First-principles data

GaRhLa (P4/nmm, No. 129), neutral Vac_La, 24-atom supercell by PBEsol → density of states within about 0.4 eV of the Fermi level 0.672 states/eV per atom
TlKCl2 (P4/mmm, tetragonal), Rb substitutional on K, 1 of 8 replaced by r2SCAN → substitution energy -0.03 eV
Hg8Cd2Se3S5Te2 (C2, No. 5) by PET-OMat-S (machine-learned potential) → formation energy -0.23 eV per atom
(010)-oriented Mn2GeO4 surface (Pbam, No. 55), t_film = 9.3 Å by r²SCAN+rVV10 (remark: not the ground state; doubtful: the result may have an error that comes from the set-up or the analysis) → largest spin moment on one atom 4.317 μB
Co4Ir3 (Imm2, No. 44) by PBEsol (remark: not the ground state) → calculated band gap 0.00 eV
Y3Si (Pnma, No. 62), neutral Vac_Y (14-fold site), 32-site supercell, μ_Y at the Y-rich limit by PET-OMAD-S (machine-learned potential) → formation energy 2.30 eV
WNb2CN2 (P-6m2, No. 187), neutral Vac_C, 24-atom supercell by PBEsol+DMFT → largest lasting moment of a d shell in the paramagnet 0.061 μB, largest instantaneous moment of a d shell 1.635 μB
VTi2S4Te2 (C2/m, No. 12) by r²SCAN+D3(BJ) → density 4.540 g/cm³, mean distance to the nearest neighbour 2.434 Å, lattice constant a 19.03 Å, lattice constant b 3.481 Å, lattice constant c 5.864 Å, β of the conventional cell 93.56 °
(110)-oriented Ga3As2Sb surface (Cmc2_1, No. 36), t_film = 12.1 Å by r2SCAN → surface energy 0.53 J/m²
CdSn4Te5 (I4/m) by PBEsol → lowest optical phonon at the zone centre (negative if imaginary) 17.13 cm⁻¹
Ga2GeSe (I-42d, No. 122) by PBEsol → elastic Debye temperature 289.2 K
Pb2CaO2Cl2, atomically thin sheet by HISS → electron affinity 2.65 eV
BaYCuNiO5 (P4mm), Fe substituting for Cu, 1 in 4 by PBEsol (remark: doubtful) → substitution energy -2.00 eV
(10-10)-oriented In3Pd2PtY3 surface (P-62m, No. 189), t_film = 13.1 Å by HSE12s (remark: doubtful: it includes the strain energy of another functional's geometry) → surface energy 1.32 J/m²
GaAgTe2 (R3m, No. 160), neutral Te_Ga, 28-atom cell, μ_i = μ_i(pure element) by r2SCAN → formation energy 1.08 eV
RuMo2Nb3, (010)-cut slab, ≈14-Å-thick layer, film plane {110} in the underlying cubic frame by r2SCAN → work function 4.32 eV